Calculated properties

formula	symmetry	case	functional	remark	result
Al in place of Hf paired with a vacancy of O at the 180° domain wall on (100) in polar orthorhombic (Pca21) HfO2	-	with the tetragonal pattern kept and the polar layers in register, charge +1, defect at (0, 0, 0) and (0.25, -0.25, 0.25) of the non-polar parent's cell, 3-fold O site, one defect per 51 Å² of wall, wall moving with oxygen staying in its cation tetrahedron	r2SCAN+rVV10	not checked against measurements; the wall slides freely from some places; the fixed cell favours places midway through a step; depends on the cell's width; a well on the path isn't counted; uncorrected for its images' field, which can attract the wall	overall barrier to wall passage through the defect, lower-barrier direction 0.563 eV; ΔE<sub>barrier</sub> for the DW to pass the defect, overall, harder direction 1.282 eV
pseudomorphic Rh film on Mo(100)	-	3-ML overlayer	r2SCAN+rVV10	the slab's magnetism may be an artefact	E<sub>vac</sub> − E<sub>F</sub> 4.44 eV; d<sub>min</sub> between first-ML atoms and substrate Mo 2.56 Å; first-layer Bader charge per atom -0.50 e; surface-layer spin moment per atom, magnitude, from Hirshfeld analysis 1.14 Bohr magnetons; ε<sub>d</sub> − E<sub>F</sub> (top layer) -1.75 eV
an SnS-type monolayer of GeSe	-	at -2% biaxial strain, in a form with the polar displacement turned along the zigzag axis, on the polar form's lattice	DFT (PBEsol)	not checked against measurements	relative energy E<sub>rel</sub> with the polar configuration as reference 10.68 meV per 4-atom cell
gaseous SnMe3(NCO)	-	name: (isocyanato)trimethyltin	ωB97M-V//ωB97X-D3(BJ)	-	energy of the relaxed cation relative to the cation at the neutral geometry -0.61 eV
nitrided SiO2 on Si(001)	-	N atom (bonded to 1 H at 1.01 Å and 2 Si at 1.70 to 1.71 Å; 1.9 Å into the amorphous SiO2 from the interface) in a stack	HSE06 hybrid DFT	one small model of the interface	q<sub>IAO</sub>(N) in the ground state -1.08 e
Al3Sc	Pm-3m	Nb on Sc's site at the superlattice intrinsic stacking fault on (111), with a shift of 1/3[-1-12]	RPBE on r2SCAN geometries	not checked against measurements; the reference site may not be converged	segregation energy at the site closest to the fault plane (negative = bound) 0.021 eV; segregation energy at the lowest-energy site near the fault (negative = bound) -0.046 eV
TiO<sub>2</sub> in the rutile structure with Ga on 2 of the Ti sites and H on 2 of the interstitial sites in 8 formula units	-	lowest in energy of the arrangements tried, relaxed to σ<sub>ij</sub> = 0, P1 space group, indexed on the ideal rutile cell with a ≤ b	DFT-LDA	not checked against measurements	lattice parameter a 4.447 Å; cell parameter along the b axis 4.688 Å; cell length c 2.922 Å; formula-unit volume 30.45 Å^3; maximum deviation of the cell angles from 90° 1.5 degrees
rutile TiO2 with 1 Al for Ti and 1 F for O in 8 formula units	-	lowest arrangement found, (101) film clamped to the lattice of IrO2, space group P1, the ideal rutile cell's axes	PBEsol on r2SCAN+rVV10 geometries	not checked against measurements; for one orientation of the dopants	mean O Born charge Z* parallel to a -2.91 e; site-averaged b-axis Born effective charge of oxygen -2.79 e; mean oxygen Born dynamical charge along c -3.37 e; mean F Born charge Z* parallel to a -1.60 e; site-averaged b-axis Born effective charge of fluorine -1.56 e; mean fluorine Born dynamical charge along c -1.69 e
IGZO	P2/m, monoclinic	vacancy-Al pair (Vac<sub>Zn</sub>–Al<sub>Zn</sub>), Ga and Zn ordered in rows, charge 0, spin 1/2, about C1 symmetry, nucleus: O with 3 In at 2.10 Å, 3.1 Å from the atom with the most spin	r2SCAN on HSE06 geometries	this charge is never the stable one	quadrupolar coupling constant χ of oxygen-17 2.70 MHz; Voronoi atomic spin population ρ 0.069 electrons
O⁻ + IrOCl<sub>2</sub> dissociation channel of isolated IrO<sub>2</sub>Cl<sub>2</sub>⁻	-	-	ωB97M-V//ωB97X-D3(BJ)	not checked against measurements; unsure, as CCSD(T) disagrees	D(0 K) 5.71 eV
the gas-phase dissociation disilazane → NSi2H6 + H	-	-	ωB97M-V//ωB97X-D3(BJ)	not checked against measurements	bond dissociation energy (BDE) at 0 K 4.66 eV
HN(CH3)2 adsorbed on Rh(111)	-	-	rev-vdW-DF2	-	d(N_ads–Rh_surf), shortest 2.17 Å; d_C–N of the adsorbed species 1.48 Å
an extra Ga atom in borosilicate glass with four B to 15 Si	-	mean over cells' lowest sites	HSE06 on r2SCAN geometries	not checked against measurements; the glass is a bond-switching model	(3+/+) thermodynamic transition level above the valence band edge 0.69 eV; (+/0) thermodynamic transition level above the valence band edge 5.52 eV
the gas-phase oxidative addition RhCl(PF3)2 + Si2H6 → Rh(SiH3)2Cl(PF3)2	-	-	PW6B95-D3(BJ)//ωB97X-D3(BJ)	the same calculation in ωB97M-V missed its lab check on activation energies	enthalpy of activation at 298 K (singlet pathway, from separated reactants) -89.1 kJ mol⁻¹
amorphous Si<sub>3</sub>N<sub>4</sub>, surface groups: 4.3 NH<sub>2</sub>/nm² + 4.3 NH/nm²	-	reaction N-H* + Ru(EtCp)2 → N-Ru(EtCp)* + EtCpH (Ru(EtCp)2 = bis(ethylcyclopentadienyl)ruthenium) at a full inhibitor layer of butylamine (bound by BuNH2 → C4H11N*; 1.7 per nm²), less one molecule per cell,, in-plane cell area 1.16 nm²	optB88-vdW//r2SCAN+rVV10	not checked against measurements; an unconfirmed saddle; its edge-sharing tetrahedra may be unusually reactive; one patch of a glass that a learned potential made; the slab has a lower form	ΔE‡ relative to the separated reactants 1.31 eV; transition-state energy relative to the adsorbed state 2.62 eV; change in transition-state energy due to the inhibitor (inhibited − uninhibited, most favorable site on each) 0.02 eV
substrate-free 1L-InSe with one adsorbed In atom	-	-	r2SCAN+rVV10	-	ground-state charge for electron chemical potential at midgap 1 e